Computed values

Calculations on the gas-phase dissociation PbMe2⁻ → PbMe⁻ + CH3 with ωB97M-V//ωB97X-D3(BJ) (remark: not checked against measurements) yield an energy of dissociation at 0 K of 1.94 eV.
With r²SCAN+rVV10, we obtain for orthorhombic antipolar Hf₀.₅Zr₀.₅O₂ (space group No. 61, Pbca) containing yttrium on 6.25% of its cation sites and charge-balancing oxygen vacancies on 1.56% of its O sites (polar-phase (111) in-plane lattice, ε_∥ = -3%, this phase in its lowest-energy epitaxial orientation, single quasirandom Hf₁₅Zr₁₅Y₂O₆₃ supercell) an effective coordination number of Y of 6.4, a mean bond length at Y sites of 2.226 angstrom, an effective coordination number of Hf of 6.7, a mean bond length at Hf sites of 2.111 angstrom, an effective coordination number of Zr of 6.7 and a mean bond length at Zr sites of 2.123 angstrom.
Calculations on a Mn atom occupying a Ga lattice site in wurtzite GaN (P6₃mc) (charge +2, spin 1, about C3v symmetry, nucleus: Ga with 4 N at 1.93 to 2.04 Å, 3.21 Å from the atom with the most spin, mean of 3 alike) with HSE yield a ⁶⁹Ga quadrupole coupling constant of 29.2 MHz, an EFG asymmetry parameter η of 0.16, a N↑ − N↓ in the atom's Voronoi cell of 0.007 electrons, a s-projected spin magnetization within the atom's PAW sphere of 0.003 electrons and a PAW-sphere p spin population of the atom of 0.005 electrons.
Calculations on O_i in low-density a-InGaZnO₄ (ρ = 4.75 g/cm³) (peroxide-type site, coordination in charge state 0: O_a (Ga 1.91 Å, Zn 2.03 Å), O_b (Ga 1.89 Å, Zn 2.20 Å), Fermi level: CBM, reference: ½O₂) with HISS (remark: a learned potential made the glass; not checked against measurements, and a related check on crystals missed; one site in one model) yield an E_form, charge state 0 of 0.91 eV and an E_form, charge state -2 of -1.71 eV.